When YSc3O6 (P21/m) is calculated with r2SCAN meta-GGA, the density is 4.61 g/cm3, the energy relative to the most stable decomposition products is 42 meV per atom and the E_coh per atom is 7.15 eV atom⁻¹.